DFT results

SrPb2Bi (#123) (+0.8% biaxial strain parallel to (110)) was studied in PBEsol, where its average volume per atom equals 30.9 A^3/atom.
Within Stillinger-Weber (force field), ordered Zn0.5Hg0.5Te (#156) (remark: without LO-TO splitting) is found to have a maximum zone-center phonon frequency (no LO-TO splitting) of 269 1/cm.